Calculated properties

Compound & Symmetry & Method & Result \\
\hline
mercury fluoride HgF$_{2}$ & #225 & PET-OMAD-S (machine-learned potential) & isotropic aggregate V$_{P}$ 3.493 km/s; transverse acoustic velocity v$_{T}$ in polycrystalline form 0.864 km/s; Debye temperature from elastic constants 121.4 K \\
NaAsCO & #160 & r2SCAN & average volume per atom 29.5 A^3/atom \\